Formula  Symmetry  System  Method  Frequency ω at which the normalized cumulative κL reaches 50% [cm^-1]  Frequency ω at which the normalized cumulative κL reaches 90% [cm^-1]
LaSrON  Pmma  at 600 kelvin  DFT-r2SCAN  51  146